{"compound": "F6InTa", "space_group": "#166", "method": "r2SCAN", "hole effective mass (harmonic mean over directions) [m_e]": 1.360}
{"compound": "Bi3I4SbTe4", "space_group": "#156", "method": "MS1", "hole effective mass (harmonic mean over directions) [m_e]": 0.713}
{"compound": "In2Mg2S2Se3", "space_group": "#164", "method": "MGGAC", "hole effective mass (harmonic mean over directions) [m_e]": 0.716}
{"compound": "AsCdGaS", "space_group": "#160", "method": "r2SCAN", "hole effective mass (harmonic mean over directions) [m_e]": 0.148, "arithmetic mean of the Voigt and Reuss shear moduli [GPa]": 31.02, "Young's modulus (Voigt–Reuss–Hill average) [GPa]": 80.51, "single-crystal elastic constant C11 [GPa]": 112.0, "single-crystal elastic constant C12 [GPa]": 42.15}
{"compound": "ordered Cs0.75Rb0.25Cl", "space_group": "#65", "method": "r2SCAN", "remark": "doubtful", "hole effective mass (harmonic mean over directions) [m_e]": 1.935}
{"compound": "InSb2O4Br", "space_group": "P4/mmm", "method": "r²SCAN+D4", "hole effective mass (harmonic mean over directions) [m_e]": 0.726}
{"compound": "B2CSe", "space_group": "#122", "method": "PBEsol", "hole effective mass (harmonic mean over directions) [m_e]": 0.345, "arithmetic mean of the Voigt and Reuss shear moduli [GPa]": 184.8, "Young's modulus (Voigt–Reuss–Hill average) [GPa]": 423.8, "single-crystal elastic constant C11 [GPa]": 404.4, "single-crystal elastic constant C12 [GPa]": 73.62}
{"compound": "Se4SnZn2", "space_group": "#121", "method": "PBEsol", "hole effective mass (harmonic mean over directions) [m_e]": 0.241, "arithmetic mean of the Voigt and Reuss shear moduli [GPa]": 21.25, "Young's modulus (Voigt–Reuss–Hill average) [GPa]": 53.19, "single-crystal elastic constant C11 [GPa]": 50.68, "single-crystal elastic constant C12 [GPa]": 24.35, "single-crystal elastic constant C13 [GPa]": 28.65}
{"compound": "NaCu3SSe", "space_group": "P3m1", "method": "LDA", "hole effective mass (harmonic mean over directions) [m_e]": 0.516}
{"compound": "C2CsPdRb", "space_group": "#156", "method": "r2SCAN", "remark": "doubtful", "hole effective mass (harmonic mean over directions) [m_e]": 0.611}
{"compound": "Be2Cd2HgS6Zn", "space_group": "#8", "method": "PBEsol", "hole effective mass (harmonic mean over directions) [m_e]": 0.402, "arithmetic mean of the Voigt and Reuss shear moduli [GPa]": 24.34, "Young's modulus (Voigt–Reuss–Hill average) [GPa]": 65.33, "largest normal-mode wavenumber at the simulation cell's Brillouin-zone center [cm⁻¹]": 598.6, "formation energy referenced to the P3m1 phases of BeCdHgS3 and BeCdZnS3 [meV atom⁻¹]": -0.267, "VRH Poisson's ratio": 0.342}
{"compound": "GeP6Si5", "space_group": "#8", "method": "r²SCAN+D3(BJ)", "hole effective mass (harmonic mean over directions) [m_e]": 0.380, "largest normal-mode wavenumber at the simulation cell's Brillouin-zone center [cm⁻¹]": 556.4, "formation energy referenced to the R-3m phases of SiP and GeP [meV atom⁻¹]": 1.585}
{"compound": "Be2F6Mg", "space_group": "#162", "method": "PBEsol", "remark": "doubtful", "hole effective mass (harmonic mean over directions) [m_e]": 6.371}
{"compound": "F6K2LuNa", "space_group": "#87", "method": "PBEsol", "remark": "doubtful: two programs disagree under PBEsol", "hole effective mass (harmonic mean over directions) [m_e]": 8.203}
{"compound": "B2NP", "space_group": "#160", "method": "SCAN", "hole effective mass (harmonic mean over directions) [m_e]": 0.300}
{"compound": "CdS3Zn2", "space_group": "#119", "system": "+1.5% (001) biaxial strain", "method": "SCAN", "hole effective mass (harmonic mean over directions) [m_e]": 0.398}
{"compound": "Cd6SSe2Te3", "space_group": "Pm", "method": "BEEF-vdW", "hole effective mass (harmonic mean over directions) [m_e]": 0.162}
{"compound": "AgBGeO4", "space_group": "I-4", "method": "PBEsol", "remark": "doubtful", "hole effective mass (harmonic mean over directions) [m_e]": 2.984}
{"compound": "Cd2Pb2S3Se", "space_group": "#5", "method": "GLLB-SC", "hole effective mass (harmonic mean over directions) [m_e]": 0.415}
{"compound": "Nb2FeNiSn2", "space_group": "I-42d", "method": "PBEsol", "hole effective mass (harmonic mean over directions) [m_e]": 2.444, "arithmetic mean of the Voigt and Reuss shear moduli [GPa]": 80.05, "Young's modulus (Voigt–Reuss–Hill average) [GPa]": 207.1, "single-crystal elastic constant C11 [GPa]": 301.9, "single-crystal elastic constant C12 [GPa]": 98.68}
{"compound": "AlGaK2Se4", "space_group": "#82", "method": "LDA", "hole effective mass (harmonic mean over directions) [m_e]": 0.548, "largest normal-mode wavenumber at the simulation cell's Brillouin-zone center [cm⁻¹]": 376.3, "formation energy referenced to the I-42d phases of KGaSe2 and KAlSe2 [meV atom⁻¹]": -0.173}
{"compound": "Mg3NBi", "space_group": "Pm-3m", "method": "TM", "hole effective mass (harmonic mean over directions) [m_e]": 0.126}
{"compound": "CdF6GaIn", "space_group": "#149", "method": "LDA", "hole effective mass (harmonic mean over directions) [m_e]": 1.275}
{"compound": "O2RbY", "space_group": "#194", "method": "LAK", "remark": "doubtful", "hole effective mass (harmonic mean over directions) [m_e]": 1.629}